First-principles data

Calculations on F-43m TiPtSn(110) on F-43m InP(110) with r2SCAN+rVV10 yield a work of separation of 2.27 J/m², a shortest distance across of 2.58 Å and an interface dipole of 0.465 eV.
Calculations on CuGa3As2Se2 (P-4m2) with r2SCAN yield a strain at the best match to InP(001) that keeps its symmetry of 5.1 %, a smallest cell that fits InP(001) within 2% of 140 Å², a strain at the best simple match to InP(001) that keeps its symmetry of 5.1 % and a strain at the best simple match to InP(001) of 5.1 %.